B3LYP-D4/C-PCM with 12 explicit outer waters gives aqueous [B(C3H3O4)(OH)2(H2O)] (tetrahedral, singlet, ligand bound by 1 carboxyl O, protonated at carboxyl O; ligand, in any protonation state: malonate) a mean B–O_carboxyl distance of 1.514 Å, a mean B–OH bond distance of 1.434 Å, an average B–O distance to the coordinated water molecules of 1.535 Å, a number of hydrogen bonds donated to outer-sphere water molecules of 3 and a no. of H-bonds accepted from outer H₂O of 5.